Simulation summary

According to r²SCAN, Ta3Al2Si4 in C2 has an average DOS within approximately ±0.2 eV of the Fermi level of 0.181 states/eV per atom.

At the MACE-MPA-0+D3(BJ) (machine-learned potential) level, Nd2W2O9 in P-1 shows a lowest optical phonon frequency at Γ (imaginary shown as negative) of 67.34 cm⁻¹.